Computed values

At the r2SCAN meta-GGA level, HfNbC (space group No. 31) shows a CIE L* of 73, an a* coordinate in CIELAB color space of 0.00, a b* of 2 and a chroma (C*ab) of 2.
At the r2SCAN meta-GGA level, Ni5Pt (space group P4/mmm) shows a CIE L* of 87, an a* coordinate in CIELAB color space of 1, a b* of 0.00 and a chroma (C*ab) of 1.
At the r2SCAN meta-GGA level, Zr7In3N2 (space group No. 65) shows a CIE L* of 77, an a* coordinate in CIELAB color space of 1, a b* of -4 and a chroma (C*ab) of 4.
According to r2SCAN meta-GGA, Sr2Au3Al4Sb (space group No. 115) has a CIE L* of 76, an a* coordinate in CIELAB color space of -3, a b* of -1 and a chroma (C*ab) of 4.
At the r2SCAN meta-GGA level, Sr2Ag3Zn4Al (space group No. 115) shows a CIE L* of 90, an a* coordinate in CIELAB color space of -1, a b* of 7 and a chroma (C*ab) of 7.
According to r2SCAN+rVV10, Cs2Hg2SnBr4 (space group No. 139) has a CIE L* of 53, an a* coordinate in CIELAB color space of 1, a b* of -2 and a chroma (C*ab) of 2.
At the r2SCAN meta-GGA level, SrAgAl (space group No. 14) shows a CIE L* of 82, an a* coordinate in CIELAB color space of 1, a b* of 6 and a chroma (C*ab) of 6.
According to r2SCAN+rVV10, La2RuSe (space group No. 99) has a CIE L* of 67, an a* coordinate in CIELAB color space of 6, a b* of 11 and a chroma (C*ab) of 12.
According to r2SCAN+rVV10, Ca8As5P (space group No. 82) has a CIE L* of 53, an a* coordinate in CIELAB color space of -2, a b* of -19 and a chroma (C*ab) of 19.
According to r2SCAN meta-GGA, CrNi2Pt (space group No. 123) has a CIE L* of 87, an a* coordinate in CIELAB color space of -3, a b* of 2 and a chroma (C*ab) of 4.
According to r2SCAN meta-GGA, Y2Pd (space group No. 139) has a CIE L* of 77, an a* coordinate in CIELAB color space of 2, a b* of 6 and a chroma (C*ab) of 6.
At the r2SCAN meta-GGA level, BaAg2In2 (space group No. 15) shows a CIE L* of 81, an a* coordinate in CIELAB color space of 2, a b* of 4 and a chroma (C*ab) of 5.
At the r2SCAN meta-GGA level, Mg4Pd5Pt4 (space group No. 87) shows a CIE L* of 83, an a* coordinate in CIELAB color space of 0.00, a b* of 4 and a chroma (C*ab) of 4.
According to r2SCAN meta-GGA, HfCu2Au8 (space group C2/m) has a CIE L* of 81, an a* coordinate in CIELAB color space of 4, a b* of 3 and a chroma (C*ab) of 5.
At the r2SCAN meta-GGA level, PtZn2 (space group No. 62) shows a CIE L* of 86, an a* coordinate in CIELAB color space of 0.00, a b* of 14 and a chroma (C*ab) of 14.
At the r2SCAN meta-GGA level, BaGa2Al2 (space group No. 129) shows a CIE L* of 81, an a* coordinate in CIELAB color space of -1, a b* of -4 and a chroma (C*ab) of 4.
At the r2SCAN meta-GGA level, PdPtZnIn (space group No. 216) shows a CIE L* of 79, an a* coordinate in CIELAB color space of 8, a b* of 22 and a chroma (C*ab) of 24.
According to r2SCAN+rVV10, AgIn2Se4 (space group No. 111) has a CIE L* of 48, an a* coordinate in CIELAB color space of -1, a b* of -10 and a chroma (C*ab) of 10.
According to r2SCAN meta-GGA, SrCa2Mg2 (space group No. 127) has a CIE L* of 84, an a* coordinate in CIELAB color space of -4, a b* of 8 and a chroma (C*ab) of 10.
According to r2SCAN meta-GGA, Sr2ZnGa4Ge3 (space group No. 115) has a CIE L* of 83, an a* coordinate in CIELAB color space of -1, a b* of 3 and a chroma (C*ab) of 3.
At the r2SCAN+rVV10 level, Ag2CuSbSe4 (space group No. 121) shows a CIE L* of 57, an a* coordinate in CIELAB color space of -1, a b* of -11 and a chroma (C*ab) of 11.
At the r2SCAN+rVV10 level, Ca3Pd2Bi3 (space group Cmcm) shows a CIE L* of 72, an a* coordinate in CIELAB color space of 2, a b* of -2 and a chroma (C*ab) of 2.
According to r2SCAN meta-GGA, NbFeIrGa (space group F-43m) has a CIE L* of 76, an a* coordinate in CIELAB color space of 2, a b* of 0.00 and a chroma (C*ab) of 2.
At the r2SCAN meta-GGA level, Sc2IrPt (space group No. 123) shows a CIE L* of 76, an a* coordinate in CIELAB color space of 3, a b* of 25 and a chroma (C*ab) of 25.
According to r2SCAN meta-GGA, GdZrAu2Ga2 (space group No. 187) has a CIE L* of 77, an a* coordinate in CIELAB color space of 0.00, a b* of 2 and a chroma (C*ab) of 2.
At the r2SCAN meta-GGA level, ScZrGe (space group P4/nmm) shows a CIE L* of 77, an a* coordinate in CIELAB color space of -4, a b* of 0.00 and a chroma (C*ab) of 4.
At the r2SCAN meta-GGA level, Ti5Nb2Mo4 (space group No. 2) shows a CIE L* of 81, an a* coordinate in CIELAB color space of 0.00, a b* of 4 and a chroma (C*ab) of 4.
At the r2SCAN meta-GGA level, SrPdCuGa2 (space group I-4m2) shows a CIE L* of 86, an a* coordinate in CIELAB color space of -6, a b* of 11 and a chroma (C*ab) of 13.
According to r2SCAN meta-GGA, CsRu2O8 (space group R-3m) has a CIE L* of 48, an a* coordinate in CIELAB color space of 1, a b* of -9 and a chroma (C*ab) of 9.
According to r2SCAN meta-GGA, Ba2PdZn3Ga4 (space group P-4m2) has a CIE L* of 81, an a* coordinate in CIELAB color space of 1, a b* of 5 and a chroma (C*ab) of 5.
At the r2SCAN meta-GGA level, LaNi4Pd (space group No. 65) shows a CIE L* of 81, an a* coordinate in CIELAB color space of 1, a b* of 2 and a chroma (C*ab) of 2.
According to r2SCAN meta-GGA, Ni6Si2P (space group No. 189) has a CIE L* of 80, an a* coordinate in CIELAB color space of 1, a b* of 5 and a chroma (C*ab) of 5.